GaAs (space group F-43m) doped with 6.9×10²⁰ cm⁻³ Ca occupying 3.12% of the Ga sublattice, periodic neutral impurities, r2SCAN lattice of the undoped host, spin-orbit coupling neglected by DFT-r2SCAN (remark: not checked against measurements) => doping-induced valence band edge shift (aligned at the host cores) 0.059 eV, band-unfolding weight of the VBM state 90 %, VBM weight on Ca 2.9 %, doping-induced conduction band edge shift (aligned at the host cores) 0.047 eV, remaining spectral weight at the bottom of the conduction band 90 %, percentage contribution of calcium to the conduction band minimum (CBM) 0.0 %
SiGe (F-43m) with Mg on 3.12% of the Si sites (7.3×10²⁰ cm⁻³), ordered alloy, periodic array of neutral dopants, at the undoped r2SCAN lattice, no spin-orbit coupling by TASK on r2SCAN geometries (remark: not checked against measurements) => doping-induced valence band edge shift (aligned at the host cores) 0.283 eV, band-unfolding weight of the VBM state 77 %, VBM weight on Mg 1.7 %, doping-induced conduction band edge shift (aligned at the host cores) 0.076 eV, remaining spectral weight at the bottom of the conduction band 96 %, percentage contribution of magnesium to the conduction band minimum (CBM) 0.2 %
InN (space group P6_3mc) doped with 4.5×10²⁰ cm⁻³ of S replacing 1.39% of the N atoms, periodic neutral impurities, r2SCAN lattice of the undoped host, spin-orbit coupling neglected by TASK on r2SCAN geometries (remark: not checked against measurements) => doping-induced valence band edge shift (aligned at the host cores) -0.024 eV, band-unfolding weight of the VBM state 99 %, VBM weight on S 0.2 %, doping-induced conduction band edge shift (aligned at the host cores) -0.015 eV, remaining spectral weight at the bottom of the conduction band 99 %, percentage contribution of sulfur to the conduction band minimum (CBM) 0.5 %
γ-InSe (R3m) doped with Si on 3.12% of the In sites (5.3×10²⁰ cm⁻³), bulk van der Waals crystal, ordered neutral dopants on the site next to 3 Se and 1 In in the layer's upper half along z, lattice fixed at undoped-host r2SCAN+rVV10 values, 3m site, without spin-orbit coupling by LAK on r2SCAN+rVV10 geometries (remark: not checked against measurements; another form is close in energy, and other methods may prefer it) => doping-induced valence band edge shift (aligned at the host cores) -0.048 eV, band-unfolding weight of the VBM state 97 %, VBM weight on Si 0.4 %, doping-induced conduction band edge shift (aligned at the host cores) -0.104 eV, remaining spectral weight at the bottom of the conduction band 95 %, percentage contribution of silicon to the conduction band minimum (CBM) 2.4 %
In2O3 (Ia-3) with Se on 3.12% of the In sites (9.5×10²⁰ cm⁻³), periodic array of neutral dopants, site beside 6 O, at the undoped r2SCAN lattice, site symmetry 1, no spin-orbit coupling by TASK on r2SCAN geometries (remark: not checked against measurements; another form is close in energy, and other methods may prefer it) => doping-induced valence band edge shift (aligned at the host cores) -0.017 eV, band-unfolding weight of the VBM state 85 %, VBM weight on Se 0.1 %, doping-induced conduction band edge shift (aligned at the host cores) 0.076 eV, remaining spectral weight at the bottom of the conduction band 87 %, percentage contribution of selenium to the conduction band minimum (CBM) 2.3 %
Zn2SnO4 (P4122) with Zr on 6.25% of the Sn sites (7.7×10²⁰ cm⁻³), periodic array of neutral dopants, at the undoped r2SCAN lattice, no spin-orbit coupling by TASK on r2SCAN geometries (remark: not checked against measurements) => doping-induced valence band edge shift (aligned at the host cores) -0.005 eV, band-unfolding weight of the VBM state 99 %, VBM weight on Zr 0.0 %, doping-induced conduction band edge shift (aligned at the host cores) 0.087 eV, remaining spectral weight at the bottom of the conduction band 97 %, percentage contribution of zirconium to the conduction band minimum (CBM) 0.3 %
Zn2SnO4 (P4122) with Si replacing 12.5% of the Zn atoms, i.e. 3.1×10²¹ Si atoms per cm³, neutral dopant in a periodic supercell, site coordinated by 4 O, undoped r2SCAN lattice parameters, site symmetry 1, without SOC by DFT-r2SCAN (remark: not checked against measurements; the host is distorted throughout the cell) => doping-induced valence band edge shift (aligned at the host cores) -0.051 eV, band-unfolding weight of the VBM state 62 %, VBM weight on Si 0.1 %
CdTe (space group F-43m) doped with 4.5×10²⁰ cm⁻³ Na occupying 3.12% of the Cd sublattice, neutral dopants in a periodic supercell, lattice constants fixed at the undoped r2SCAN+rVV10 values, without SOC by HSE06 on r2SCAN geometries (remark: not checked against measurements) => doping-induced valence band edge shift (aligned at the host cores) 0.056 eV, band-unfolding weight of the VBM state 98 %, VBM weight on Na 0.1 %, doping-induced conduction band edge shift (aligned at the host cores) 0.095 eV, remaining spectral weight at the bottom of the conduction band 96 %, percentage contribution of sodium to the conduction band minimum (CBM) 0.2 %
α-phase Ga2O3 (R-3c) where Sb occupies 1.56% of the Ga sites, dopant density 6.5 × 10²⁰ cm⁻³, periodic neutral impurities, r2SCAN lattice of the undoped host, spin-orbit coupling neglected by LAK on r2SCAN geometries (remark: not checked against measurements) => doping-induced valence band edge shift (aligned at the host cores) -0.010 eV, band-unfolding weight of the VBM state 98 %, VBM weight on Sb 0.2 %
anatase TiO2 (I41/amd) with a 3.12% Hf fraction on the Ti sublattice (9.1×10²⁰ cm⁻³), periodic neutral impurities, r2SCAN lattice of the undoped host, spin-orbit coupling neglected by TASK on r2SCAN geometries (remark: not checked against measurements) => doping-induced valence band edge shift (aligned at the host cores) -0.010 eV, band-unfolding weight of the VBM state 99 %, VBM weight on Hf 0.2 %, doping-induced conduction band edge shift (aligned at the host cores) 0.028 eV, remaining spectral weight at the bottom of the conduction band 97 %, percentage contribution of hafnium to the conduction band minimum (CBM) 0.4 %
GaP (space group F-43m) doped with 7.7×10²⁰ cm⁻³ C occupying 3.12% of the P sublattice, periodic neutral impurities, r2SCAN lattice of the undoped host, spin-orbit coupling neglected by HSE06 on r2SCAN geometries (remark: not checked against measurements) => doping-induced valence band edge shift (aligned at the host cores) 0.071 eV, band-unfolding weight of the VBM state 99 %, VBM weight on C 2.1 %, doping-induced conduction band edge shift (aligned at the host cores) 0.050 eV, remaining spectral weight at the bottom of the conduction band 98 %, percentage contribution of carbon to the conduction band minimum (CBM) 0.4 %
Si3Ge (P-4m2) doped with titanium to 7.5×10²⁰ cm⁻³ (2.08% of the silicon sites), ordered alloy, periodic array of neutral dopants, site beside 2 Si and 2 Ge, at the undoped r2SCAN lattice, no spin-orbit coupling by DFT-r2SCAN (remark: not checked against measurements) => doping-induced valence band edge shift (aligned at the host cores) -0.121 eV, band-unfolding weight of the VBM state 88 %, VBM weight on Ti 14 %, doping-induced conduction band edge shift (aligned at the host cores) 0.070 eV, remaining spectral weight at the bottom of the conduction band 87 %, percentage contribution of titanium to the conduction band minimum (CBM) 1.3 %
R3m InGaZnO4 with 25% of the Zn atoms replaced by Tl (3.1×10²¹ cm⁻³), ordered uncharged dopants in a crystal with separate gallium and zinc layers, r2SCAN-optimized lattice of the undoped material, spin-orbit effects ignored by LAK on r2SCAN geometries (remark: not checked against measurements; its carriers are neither clearly free nor bound) => doping-induced valence band edge shift (aligned at the host cores) -0.270 eV, band-unfolding weight of the VBM state 87 %, VBM weight on Tl 2.1 %
InSb (F-43m) with N on 3.12% of the Sb sites (4.5×10²⁰ cm⁻³), periodic array of neutral dopants, at the undoped r2SCAN+rVV10 lattice, no spin-orbit coupling by TASK on r2SCAN geometries (remark: not checked against measurements; the doped cell's gap is inverted; the doped cell is a semimetal) => doping-induced valence band edge shift (aligned at the host cores) -0.042 eV, band-unfolding weight of the VBM state 93 %, VBM weight on N 1.0 %, doping-induced conduction band edge shift (aligned at the host cores) -0.582 eV, remaining spectral weight at the bottom of the conduction band 64 %, percentage contribution of nitrogen to the conduction band minimum (CBM) 4.0 %
GaAlAs2 (P-4m2) doped with tellurium to 6.8×10²⁰ cm⁻³ (3.12% of the arsenic sites), ordered alloy supercell, periodic charge-neutral doping, pristine r2SCAN lattice constants, SOC not included by DFT-r2SCAN (remark: not checked against measurements) => doping-induced valence band edge shift (aligned at the host cores) -0.053 eV, band-unfolding weight of the VBM state 100 %, VBM weight on Te 2.8 %, doping-induced conduction band edge shift (aligned at the host cores) -0.044 eV, remaining spectral weight at the bottom of the conduction band 99 %, percentage contribution of tellurium to the conduction band minimum (CBM) 1.4 %
AlN (P63mc) with B on 2.78% of the Al sites (1.3×10²¹ cm⁻³), periodic array of neutral dopants, at the undoped r2SCAN lattice, no spin-orbit coupling by LAK on r2SCAN geometries (remark: not checked against measurements) => doping-induced valence band edge shift (aligned at the host cores) 0.068 eV, band-unfolding weight of the VBM state 98 %, VBM weight on B 0.3 %, doping-induced conduction band edge shift (aligned at the host cores) -0.077 eV, remaining spectral weight at the bottom of the conduction band 93 %, percentage contribution of boron to the conduction band minimum (CBM) 2.7 %
GaSb (F-43m) with Sc on 3.12% of the Ga sites (5.5×10²⁰ cm⁻³), periodic array of neutral dopants, at the undoped r2SCAN+rVV10 lattice, no spin-orbit coupling by DFT-r2SCAN (remark: not checked against measurements) => doping-induced valence band edge shift (aligned at the host cores) -0.080 eV, band-unfolding weight of the VBM state 94 %, VBM weight on Sc 4.5 %, doping-induced conduction band edge shift (aligned at the host cores) 0.051 eV, remaining spectral weight at the bottom of the conduction band 90 %, percentage contribution of scandium to the conduction band minimum (CBM) 0.0 %
InAlP2 (P-4m2) doped with cadmium to 3.4×10²⁰ cm⁻³ (3.12% of the aluminum sites), ordered alloy supercell, periodic charge-neutral doping, pristine r2SCAN lattice constants, SOC not included by LAK on r2SCAN geometries (remark: not checked against measurements) => doping-induced valence band edge shift (aligned at the host cores) 0.063 eV, band-unfolding weight of the VBM state 89 %, VBM weight on Cd 2.1 %, doping-induced conduction band edge shift (aligned at the host cores) 0.026 eV, remaining spectral weight at the bottom of the conduction band 98 %, percentage contribution of cadmium to the conduction band minimum (CBM) 0.4 %
P63mc ZnO containing 1.2×10²¹ cm⁻³ of P_Zn substitutional defects (2.78% of Zn sites), periodic neutral doping, host r2SCAN lattice, single mirror plane at the site, without spin-orbit coupling by DFT-r2SCAN (remark: not checked against measurements; another form is close in energy, and other methods may prefer it) => doping-induced valence band edge shift (aligned at the host cores) 0.001 eV, band-unfolding weight of the VBM state 70 %, VBM weight on P 0.1 %, doping-induced conduction band edge shift (aligned at the host cores) 0.291 eV, remaining spectral weight at the bottom of the conduction band 71 %, percentage contribution of phosphorus to the conduction band minimum (CBM) 10 %
InP (F-43m) with B on 6.25% of the In sites (1.2×10²¹ cm⁻³), periodic array of neutral dopants, at the undoped r2SCAN+rVV10 lattice, no spin-orbit coupling by HSE06 on r2SCAN geometries (remark: not checked against measurements) => doping-induced valence band edge shift (aligned at the host cores) 0.000 eV, band-unfolding weight of the VBM state 90 %, VBM weight on B 0.7 %, doping-induced conduction band edge shift (aligned at the host cores) -0.225 eV, remaining spectral weight at the bottom of the conduction band 93 %, percentage contribution of boron to the conduction band minimum (CBM) 3.3 %
InAlP2 (P-4m2) doped with beryllium to 6.8×10²⁰ cm⁻³ (6.25% of the indium sites), ordered alloy supercell, periodic charge-neutral doping, pristine r2SCAN lattice constants, SOC not included by DFT-r2SCAN (remark: not checked against measurements) => doping-induced valence band edge shift (aligned at the host cores) 0.046 eV, band-unfolding weight of the VBM state 98 %, VBM weight on Be 0.5 %, doping-induced conduction band edge shift (aligned at the host cores) 0.064 eV, remaining spectral weight at the bottom of the conduction band 99 %, percentage contribution of beryllium to the conduction band minimum (CBM) 0.9 %
InGaZnO4 (R3m) with Sb on 6.25% of the Ga sites (7.7×10²⁰ cm⁻³), crystal with Ga and Zn in separate layers, periodic array of neutral dopants, at the undoped r2SCAN lattice, site symmetry 3m, no spin-orbit coupling by TASK on r2SCAN geometries (remark: not checked against measurements; another form is close in energy, and other methods may prefer it) => doping-induced valence band edge shift (aligned at the host cores) 0.005 eV, band-unfolding weight of the VBM state 98 %, VBM weight on Sb 0.1 %
InAlP2 (space group P-4m2) with 12.5% of the Al atoms replaced by Sn (1.4×10²¹ cm⁻³), ordered alloy supercell, periodic charge-neutral doping, pristine r2SCAN lattice constants, SOC not included by HSE06 on r2SCAN geometries (remark: not checked against measurements; its carriers are neither clearly free nor bound) => doping-induced valence band edge shift (aligned at the host cores) -0.045 eV, band-unfolding weight of the VBM state 97 %, VBM weight on Sn 1.2 %, doping-induced conduction band edge shift (aligned at the host cores) -0.068 eV, remaining spectral weight at the bottom of the conduction band 98 %, percentage contribution of tin to the conduction band minimum (CBM) 5.3 %
arsenic-doped SnO2 (P42/mnm) with [As_Sn] = 5.7×10²⁰ cm⁻³ (2.08% of that sublattice), periodic neutral impurities, r2SCAN lattice of the undoped host, spin-orbit coupling neglected by LAK on r2SCAN geometries (remark: not checked against measurements) => doping-induced valence band edge shift (aligned at the host cores) -0.001 eV, band-unfolding weight of the VBM state 99 %, VBM weight on As 0.0 %, doping-induced conduction band edge shift (aligned at the host cores) -0.191 eV, remaining spectral weight at the bottom of the conduction band 93 %, percentage contribution of arsenic to the conduction band minimum (CBM) 4.2 %
crystalline AlSb (F-43m) containing 6.25 Be_Al impurities per hundred Al sites (1.1×10²¹ cm⁻³), neutral dopants in a periodic supercell, lattice constants fixed at the undoped r2SCAN+rVV10 values, without SOC by HSE06 on r2SCAN geometries (remark: not checked against measurements) => doping-induced valence band edge shift (aligned at the host cores) 0.143 eV, band-unfolding weight of the VBM state 99 %, VBM weight on Be 1.2 %, doping-induced conduction band edge shift (aligned at the host cores) 0.091 eV, remaining spectral weight at the bottom of the conduction band 99 %, percentage contribution of beryllium to the conduction band minimum (CBM) 1.3 %
P3̅m1 HfS2 with Re at 1.7×10²¹ cm⁻³ on 11.1% of Hf sites, layered bulk crystal, periodic neutral dopants, pristine r2SCAN+rVV10 cell, no SOC by LAK on r2SCAN+rVV10 geometries (remark: not checked against measurements) => doping-induced valence band edge shift (aligned at the host cores) 0.001 eV, band-unfolding weight of the VBM state 98 %, VBM weight on Re 0.4 %, minority-minus-majority spin splitting of the valence band maximum (VBM) 0.025 eV, doping-induced conduction band edge shift (aligned at the host cores) 0.022 eV, remaining spectral weight at the bottom of the conduction band 76 %
AlP (space group F-43m) doped with 7.6×10²⁰ cm⁻³ Si occupying 3.12% of the Al sublattice, periodic neutral impurities, r2SCAN lattice of the undoped host, spin-orbit coupling neglected by HSE06 on r2SCAN geometries (remark: not checked against measurements) => doping-induced valence band edge shift (aligned at the host cores) -0.031 eV, band-unfolding weight of the VBM state 99 %, VBM weight on Si 0.3 %, doping-induced conduction band edge shift (aligned at the host cores) -0.074 eV, remaining spectral weight at the bottom of the conduction band 98 %, percentage contribution of silicon to the conduction band minimum (CBM) 3.5 %
AlN (space group P6_3mc) doped with 6.7×10²⁰ cm⁻³ of Sn replacing 1.39% of the Al atoms, periodic neutral impurities, r2SCAN lattice of the undoped host, spin-orbit coupling neglected by TASK on r2SCAN geometries (remark: not checked against measurements) => doping-induced valence band edge shift (aligned at the host cores) -0.003 eV, band-unfolding weight of the VBM state 94 %, VBM weight on Sn 0.8 %, minority-minus-majority spin splitting of the valence band maximum (VBM) 0.028 eV
GaAlAs2 (space group P-4m2) with 6.25% of the As atoms replaced by Se (1.4×10²¹ cm⁻³), ordered alloy supercell, periodic charge-neutral doping, pristine r2SCAN lattice constants, SOC not included by DFT-r2SCAN (remark: not checked against measurements) => doping-induced valence band edge shift (aligned at the host cores) -0.127 eV, band-unfolding weight of the VBM state 97 %, VBM weight on Se 2.9 %, doping-induced conduction band edge shift (aligned at the host cores) -0.113 eV, remaining spectral weight at the bottom of the conduction band 98 %, percentage contribution of selenium to the conduction band minimum (CBM) 2.8 %
InAs (F-43m) with Zr on 3.12% of the In sites (5.6×10²⁰ cm⁻³), periodic array of neutral dopants, at the undoped r2SCAN+rVV10 lattice, site symmetry 222, no spin-orbit coupling by TASK on r2SCAN geometries (remark: not checked against measurements; another form is close in energy, and other methods may prefer it; dopant states pin the Fermi level, so the carrier count is an estimate) => doping-induced valence band edge shift (aligned at the host cores) -0.098 eV, band-unfolding weight of the VBM state 93 %, VBM weight on Zr 2.0 %, minority-minus-majority spin splitting of the valence band maximum (VBM) 0.013 eV, doping-induced conduction band edge shift (aligned at the host cores) 0.091 eV, remaining spectral weight at the bottom of the conduction band 94 %
2H-MoTe2 (P63/mmc) with I on 2.08% of the Te sites (5.4×10²⁰ cm⁻³), bulk layered crystal, periodic array of neutral dopants, at the undoped r2SCAN+rVV10 lattice, no spin-orbit coupling by TASK on r2SCAN+rVV10 geometries (remark: not checked against measurements) => doping-induced valence band edge shift (aligned at the host cores) -0.018 eV, band-unfolding weight of the VBM state 99 %, VBM weight on I 0.1 %, minority-minus-majority spin splitting of the valence band maximum (VBM) 0.038 eV
Si_B-doped cubic BN (F-43m) at 1.56% B-site occupancy (1.3×10^21 cm^-3), periodic neutral impurities, r2SCAN lattice of the undoped host, spin-orbit coupling neglected by HSE06 on r2SCAN geometries (remark: not checked against measurements) => doping-induced valence band edge shift (aligned at the host cores) -0.048 eV, band-unfolding weight of the VBM state 99 %, VBM weight on Si 0.2 %, doping-induced conduction band edge shift (aligned at the host cores) -0.227 eV, remaining spectral weight at the bottom of the conduction band 98 %, percentage contribution of silicon to the conduction band minimum (CBM) 6.2 %